* hcp Ru(0001) with one adsorbed Ti atom per cell, 101 Å² surface cell: r2SCAN meta-GGA mean Ru-Ti bond length at the interface with the substrate, added-atom bonds only 2.37 angstrom